DFT results

According to r²SCAN, Sc4Pt3Ga (R3m) has a specific surface energy of the easiest face in its most favourable termination of 1.28 J/m^2 and a WF of the most easily formed facet in its most stable termination of 3.63 eV.
At the r²SCAN level, Mn3Pt intermetallic (P-4m2) shows a specific surface energy of the easiest face in its most favourable termination of 1.66 J/m^2 and a WF of the most easily formed facet in its most stable termination of 4.48 eV.